SrCaH4 [Pmc21] | GGA-PBEsol | unit cell dimension a: 3.676 Å | lattice constant b: 6.946 Å | lattice parameter c: 6.023 Å | ρ<sub>calc</sub>: 2.845 g cm⁻³ | mean NN distance: 2.333 Å | smallest interatomic separation: 2.227 Å
TiHf<sub>2</sub>N<sub>3</sub> [#12] | GGA-PBEsol | electronic DOS in a window of about ±0.4 eV centered on the Fermi energy: 0.379 states/eV per atom
Bi2Te3-type In2Te3 [R-3m], (11-20) surface, 4.3 Å film | GGA-PBE | mean NN distance: 2.815 Å | slab thickness between the outermost nuclei: 3.373 Å | smallest interatomic separation: 2.762 Å
SnZrSe<sub>2</sub>S<sub>2</sub> [#10], atomically thin sheet, number of layers: 2 | PBE+D3(BJ) | energy of cleavage: 0.38 J m⁻²